DFT results

Task: estimate the HSE06+D3 result for MoF6 [Im-3m] (at 6 GPa).
Answer: lowest optical phonon at the zone centre (negative if imaginary) -121.8 cm⁻¹

Task: estimate the PBEsol result for InAl₃BAs₅ [No. 160].
Answer: lowest optical phonon at the zone centre (negative if imaginary) 36.93 cm⁻¹

Q: What does PBEsol give for Mo₃GaC₂ [No. 194]?
A: The lowest optical phonon at the zone centre (negative if imaginary) is 54.18 cm⁻¹.

Task: estimate the r2SCAN result for Fe₂NiSn [No. 123] (cell parameters taken from Ir₂NiSn).
Answer: lowest optical phonon at the zone centre (negative if imaginary) 86.92 cm⁻¹

Q: What does SevenNet-l3i5 (machine-learned potential) give for Ni₂CoAl₅ [No. 44]?
A: The lowest optical phonon at the zone centre (negative if imaginary) is 55.33 cm⁻¹.

Task: estimate the PBEsol result for Nb₃AlN [No. 63].
Answer: lowest optical phonon at the zone centre (negative if imaginary) 115.7 cm⁻¹

Q: What does PBEsol give for AuIn₃P₂Te₂ [No. 115]?
A: The lowest optical phonon at the zone centre (negative if imaginary) is 17.92 cm⁻¹.

Task: estimate the PET-OMat-S (machine-learned potential) result for NiPdAu₇ [No. 162].
Answer: lowest optical phonon at the zone centre (negative if imaginary) 26.26 cm⁻¹